Compound; Symmetry; Case; Method; Remark; Result; measured
B₄Fe₇Ni; Amm2; at 5 GPa; PBE; -; "density of states N(E) averaged over approximately EF ± 0.4 eV 0.766 states/eV per atom; spin polarisation near the Fermi level -15.83 %; maximum site-projected spin moment 1.985 μB"; -
TaMo2ReS8; P-6m2; -; LDA; -; density of states N(E) averaged over approximately EF ± 0.4 eV 0.387 states/eV per atom; -
MnPd₂; Pnma; +0.5% uniaxial strain along [001]; PBEsol; -; "density of states N(E) averaged over approximately EF ± 0.4 eV 0.551 states/eV per atom; maximum site-projected spin moment 3.768 μB; energy difference ΔE with respect to the unstrained lattice 0.215 meV/atom; uniaxial tensile stress (negative in compression) 0.979 GPa"; unstrained MnPd2 (orthorhombic, Pnma): ordered moment 4 μB (powder, for Mn, sample with 32 at% Mn, neutron diffraction)
Co₂MoSi₂Ti; Pmn2₁; -; PBEsol; -; density of states N(E) averaged over approximately EF ± 0.4 eV 0.657 states/eV per atom; -
Td-tungsten telluride; -; -; PBE; -; density of states N(E) averaged over approximately EF ± 0.4 eV 0.284 states/eV per atom; -
TiVS4; P-3m1; on the lattice of HfVS4; PBE; -; "density of states N(E) averaged over approximately EF ± 0.4 eV 0.468 states/eV per atom; spin polarisation near the Fermi level 61.50 %; maximum site-projected spin moment 1.132 μB"; -
Fe₂O₅Sb; I4₁/amd; -; PBE; doubtful; density of states N(E) averaged over approximately EF ± 0.4 eV 0.422 states/eV per atom; -
alpha-AgF2; Pbca; +3% biaxial strain in the (001) plane; r2SCAN+rVV10; -; density of states N(E) averaged over approximately EF ± 0.4 eV 0.461 states/eV per atom; -